Computed values

gas-phase dissociative electron attachment e⁻ + GeCp2 → GeCp + Cp⁻
functional: B2GP-PLYP-D3(BJ)//ωB97X-D3(BJ)
remark: not checked against measurements
thermochemical threshold energy at 0 K: 1.05 eV

process ZnHCl(g) + e⁻ → ZnH(g) + Cl⁺(g) + 2e⁻
functional: CCSD(T)//ωB97X-D3(BJ)
remark: not checked against measurements
thermochemical threshold energy at 0 K: 17.61 eV